Crystal, Case, Method, Remark, Result
rearranged form of amorphous Al2O3 with F, "one impact of a neutral 25 eV Ar atom, incident along the normal, aimed at a point 0.1 Å from the highest atom, which is F, on a line that passes 0.07 Å from F 1.3 Å above the top and 0.98 Å from Al at the top, slab at 0 K, depths below the host's highest atom, negative above it", r²SCAN molecular dynamics, "one trajectory, not a mean; a learned potential made the glass", "E_kin,slab(t = 1.2 fs) 0.00 eV; E_kin,slab(t = 7.1 fs) 0.00 eV; E_kin,slab(t = 13 fs) 0.08 eV; E_kin,slab(t = 20.5 fs) 5.36 eV; E_kin,slab(t = 39.8 fs) 15.23 eV; E_kin,slab(t = 67 fs) 11.31 eV"
reaction Co(acac)2* → Co(acac)* + acac* on Si-terminated CoSi2(111) precovered with 2.7 N(CH3)2 per nm², "1.49 nm² cell, acac: acetylacetonate", rev-vdW-DF2, -, "Co–O distance in the transition state, breaking bond 2.17 Å; magnitude of the TS imaginary frequency with the slab atoms held fixed 52 1/cm; q_ads(TS), net Bader charge -0.86 e; ZPE correction to the forward barrier -0.06 eV"
"wet cleavage of the Si-O bond of Si(CH2OH)(OH)2-OSiH3 by water, no added acid or base (cluster model of a low-k film or silane monolayer)", "3 further explicit waters, in pure water, associative path", ωB97M-V/SMD//B3LYP-D4, this method missed its lab check; the change with temperature is unreliable, Gibbs free energy barrier at 80 °C (largest rise from the reactants or any preceding minimum) 92.6 kJ mol⁻¹; decadic logarithm of the Eyring–Polanyi rate per bond in s⁻¹ at 80 °C in neat water -0.8; Gibbs free energy barrier at 160 °C (largest rise from the reactants or any preceding minimum) 109.4 kJ mol⁻¹; decadic logarithm of the Eyring–Polanyi rate per bond in s⁻¹ at 160 °C in neat water -0.2
hydroxyl-covered wurtzite ZnO(0001) bearing 5.6 μ-OH per nm², "etch step *Zn + *OH + HF(g) + NH3(g) → *Zn-F + H2O(g) + NH3(g) (HF turning OH into H2O, with NH3 as the proton's relay), 1.08 nm² cell", rev-vdW-DF2//r²SCAN+rVV10, not checked against measurements; the polar slab has an unscreened field, simultaneous adsorption energy of both reactant molecules (below zero when bound) -1.06 eV; energy of reaction for infinitely separated reactants and products -0.23 eV; reaction energy from separated reactants to separated products at the most favorable site found -0.47 eV; reaction energy from separated reactants to adsorbed products -2.06 eV